Computed values

With LAK on r2SCAN geometries, we obtain for Br-doped wurtzite CdS (P6₃mc) with Br on 2.78% of the S sites (5.5×10²⁰ cm⁻³) (periodic array of neutral dopants, at the undoped r2SCAN+rVV10 lattice, no spin-orbit coupling) (remark: not checked against measurements) a height of the Fermi level above the conduction band bottom of 0.878 eV.

With r2SCAN meta-GGA, we obtain for Zn2SnO4 (P4122) containing 7.7×10²⁰ cm⁻³ substitutional Al on Zn sites (3.12% site fraction) (periodic array of neutral dopants, site beside 6 O, at the undoped r2SCAN lattice, no spin-orbit coupling) (remark: not checked against measurements) a rigid-band E_F − E_CBM of the pure host at equal electron concentration of 0.966 eV and a DOS at the Fermi level in the rigid-band approximation (undoped host, same electron density) of 1.5e+21 per eV per cm³.

Calculations on Si3Ge in the P-4m2 structure with 0.521% substitution of Si by Sb (1.9×10²⁰ cm⁻³) (ordered alloy, periodic array of neutral dopants, site beside 2 Si and 2 Ge, at the undoped r2SCAN lattice, site symmetry mm2, no spin-orbit coupling) with r2SCAN meta-GGA (remark: not checked against measurements; another form is close in energy, and other methods may prefer it; the sampled k-points may miss some valleys) yield a height of the Fermi level above the conduction band bottom in the undoped crystal with the same free-electron density and a uniform neutralising background of 0.225 eV.

With r2SCAN meta-GGA, we obtain for InAlP2(P-4m2):S_P 3.12%, 6.8×10²⁰ cm⁻³ (ordered alloy, periodic array of neutral dopants, at the undoped r2SCAN lattice, no spin-orbit coupling) (remark: not checked against measurements; the sampled k-points may miss some valleys) a height of the Fermi level above the conduction band bottom in the undoped crystal with the same free-electron density and a uniform neutralising background of 0.267 eV.

Calculations on rutile GeO2 (P42/mnm) doped with H on 2.08% of the O sites (1.5×10²¹ cm⁻³) (periodic array of neutral dopants, at the undoped r2SCAN lattice, no spin-orbit coupling) with r2SCAN meta-GGA (remark: not checked against measurements; the Fermi level is uncertain) yield a height of the Fermi level above the conduction band bottom of 0.848 eV.

With LAK on r2SCAN geometries, we obtain for Al_Zn-doped MgZnO2 (Pmc2_1, 3.12% of Zn sites, 6.6×10^20 cm^-3) (ordered alloy, periodic array of neutral dopants, at the undoped r2SCAN lattice, no spin-orbit coupling) (remark: not checked against measurements) a height of the Fermi level above the conduction band bottom of 0.737 eV.

Calculations on anatase TiO2:W (I41/amd) with W_Ti on 3.12% of Ti sites, 9.1×10²⁰ cm⁻³ (periodic array of neutral dopants, at the undoped r2SCAN lattice, no spin-orbit coupling) with TASK on r2SCAN geometries (remark: not checked against measurements) yield a height of the Fermi level above the conduction band bottom in the undoped crystal with the same free-electron density and a uniform neutralising background of 0.434 eV.

Calculations on BAs:Sn (F-43m, [Sn] = 2.3×10²¹ cm⁻³, 6.25% of the B sublattice) (periodic array of neutral dopants, at the undoped r2SCAN lattice, no spin-orbit coupling) with HSE06 on r2SCAN geometries (remark: not checked against measurements; the Fermi level is uncertain) yield a height of the Fermi level above the conduction band bottom of 0.451 eV.

Calculations on GaP (F-43m) with S on 3.12% of the P sites (7.7×10²⁰ cm⁻³) (periodic array of neutral dopants, at the undoped r2SCAN lattice, no spin-orbit coupling) with LAK on r2SCAN geometries (remark: not checked against measurements; the sampled k-points may miss some valleys) yield a height of the Fermi level above the conduction band bottom of 0.216 eV.

With TASK on r2SCAN geometries, we obtain for Ge-doped InGaZnO4 (R3m, 11.1% of Zn sites substituted, 1.4×10²¹ cm⁻³) (crystal with Ga and Zn in separate layers, periodic array of neutral dopants, at the undoped r2SCAN lattice, site symmetry m, no spin-orbit coupling) (remark: not checked against measurements) a height of the Fermi level above the conduction band bottom of 1.785 eV.

Calculations on GaP:Se (F-43m, [Se] = 1.5×10²¹ cm⁻³, 6.25% of the P sublattice) (periodic array of neutral dopants, at the undoped r2SCAN lattice, no spin-orbit coupling) with TASK on r2SCAN geometries (remark: not checked against measurements; the sampled k-points may miss some valleys) yield a height of the Fermi level above the conduction band bottom of 0.347 eV.

With r2SCAN meta-GGA, we obtain for InGaZnO4 (R3m) with [Sb_Zn] = 4.9×10²⁰ cm⁻³ (4% of all Zn sites) (crystal with Ga and Zn in separate layers, periodic array of neutral dopants, at the undoped r2SCAN lattice, site symmetry m, no spin-orbit coupling) (remark: not checked against measurements) a rigid-band E_F − E_CBM of the pure host at equal electron concentration of 0.788 eV and a DOS at the Fermi level in the rigid-band approximation (undoped host, same electron density) of 1.1e+21 per eV per cm³.

Calculations on BP:Sn (F-43m, [Sn] = 2.7×10²¹ cm⁻³, 6.25% of the B sublattice) (periodic array of neutral dopants, at the undoped r2SCAN lattice, no spin-orbit coupling) with HSE06 on r2SCAN geometries (remark: not checked against measurements) yield a height of the Fermi level above the conduction band bottom in the undoped crystal with the same free-electron density and a uniform neutralising background of 0.486 eV.

Calculations on BP:Se (F-43m, [Se] = 1.3×10²¹ cm⁻³, 3.12% of the P sublattice) (periodic array of neutral dopants, at the undoped r2SCAN lattice, no spin-orbit coupling) with r2SCAN meta-GGA (remark: not checked against measurements) yield a rigid-band E_F − E_CBM of the pure host at equal electron concentration of 0.304 eV and a DOS at the Fermi level in the rigid-band approximation (undoped host, same electron density) of 6.9e+21 per eV per cm³.

Calculations on 2H-CdS (P6₃mc) doped with Br at 6.25% of the S sites (1.2×10²¹ Br per cm³) (periodic array of neutral dopants, at the undoped r2SCAN+rVV10 lattice, no spin-orbit coupling) with r2SCAN meta-GGA (remark: not checked against measurements) yield a height of the Fermi level above the conduction band bottom in the undoped crystal with the same free-electron density and a uniform neutralising background of 1.357 eV.